Computed values

Formula	System	Method	Remark	Result
a-InGaZnO4 functionalized with OH at 6.9 groups/nm²	Al atom (in C2H6Al; bonded to 2 C, and to 2 O of the surface) of reacted AlMe3 (split into C2H6Al (on O) and CH3 (on Ga)), coverage 0.86 per nm²	PBEsol ΔSCF on r2SCAN+rVV10 geometries	its lab check passed, but had no case like this; one small patch, and a learned potential made the glass; the surface is metastable, as it has a lower form; its calibration, in a metal, may not carry over; other products may be lower	Al 2p3/2 XPS binding energy referred to the vacuum level of the surface before adsorption and calibrated to a single measured peak 77.67 eV
alpha-quartz silica	F incorporated on the O sublattice, charge -1, atom: F with 1 Si at 1.72 Å, part of the defect	HSE06 ΔSCF on r2SCAN geometries	such values missed their lab check, which had only other elements	F 1s binding energy minus that of fluorine substituting for oxygen in charge state +1 -7.22 eV